We ran DFT (r2SCAN) on La3Ag2NiSn3 (No. 189) and found that its formation energy per atom is -0.58 eV atom⁻¹.
When Be2Ge2P3Sb (No. 5) is calculated with SevenNet-l3i5 (machine-learned potential), the formation energy per atom is -0.19 eV atom⁻¹.
When K2TaNbO6 (No. 225) is calculated with DFT (r2SCAN), the formation energy per atom is -2.89 eV atom⁻¹.
We ran DFT (r2SCAN) on SrPb5Te6 (P-31m) and found that its formation energy per atom is -0.72 eV atom⁻¹.
We ran DFT-PBEsol on Y2C electride (R-3m) and found that its formation energy per atom is -0.34 eV atom⁻¹.
When SrAgBi (No. 62) is calculated with AM05 (remark: doubtful: it includes the strain energy of another functional's geometry), the formation energy per atom is -0.64 eV atom⁻¹.
When Cu2AlTeSe2 (Cmc21) is calculated with DFT (r2SCAN), the formation energy per atom is -0.45 eV atom⁻¹.
When NiCu5Al6 (No. 65) is calculated with r2SCAN+rVV10, the formation energy per atom is -0.28 eV atom⁻¹.
When trirutile ZnTa2O6 is calculated with DFT (r2SCAN), the formation energy per atom is -2.78 eV atom⁻¹.
We ran DFT (LDA) on AlGeO3 (No. 162) and found that its formation energy per atom is -2.57 eV atom⁻¹.
When SrMgBiI (No. 166) is calculated with DFT (LDA) (remark: doubtful: it includes the strain energy of another functional's geometry), the formation energy per atom is -1.15 eV atom⁻¹.
We ran PET-OMat-S (machine-learned potential) on Ag5Al (No. 164) and found that its formation energy per atom is -0.02 eV atom⁻¹.
We ran DFT-PBEsol on Ta5Nb4 (No. 69) and found that its formation energy per atom is 0.00 eV atom⁻¹.
When Y6AsBi5 (No. 12) is calculated with DFT (r2SCAN), the formation energy per atom is -1.24 eV atom⁻¹.
We ran rev-vdW-DF2 on NbAsSe5 (No. 11) (remark: doubtful: it includes the strain energy of another functional's geometry) and found that its formation energy per atom is -0.42 eV atom⁻¹.
When MgZnSe2 (No. 156) is calculated with PET-OMat-S+D3(BJ) (machine-learned potential), the formation energy per atom is -0.93 eV atom⁻¹.
When Hg4S2SeTe (No. 38) is calculated with rVV10 (remark: doubtful: it includes the strain energy of another functional's geometry), the formation energy per atom is -0.10 eV atom⁻¹.
When CaAg2Ga (No. 166) is calculated with r2SCAN-L (remark: doubtful: it includes the strain energy of another functional's geometry), the formation energy per atom is -0.22 eV atom⁻¹.
When TaW3GeSi7 (No. 99) is calculated with DFT (r2SCAN), the formation energy per atom is -0.26 eV atom⁻¹.
When SrMgGaGe2 (No. 119) is calculated with r2SCAN-L (remark: doubtful: it includes the strain energy of another functional's geometry), the formation energy per atom is -0.41 eV atom⁻¹.
When ScFe2CP (Cmcm) is calculated with DFT-PBEsol, the formation energy per atom is -0.81 eV atom⁻¹.
When RbKCdSn (Amm2) is calculated with PBEsol+D3, the formation energy per atom is -0.19 eV atom⁻¹.
We ran PET-OMat-S+D3(BJ) (machine-learned potential) on K6InTe4Cl (P63mc) and found that its formation energy per atom is -1.17 eV atom⁻¹.
When Zn3CdHg2S6 (No. 1) is calculated with DFT (LDA) (remark: doubtful: it includes the strain energy of another functional's geometry), the formation energy per atom is -0.65 eV atom⁻¹.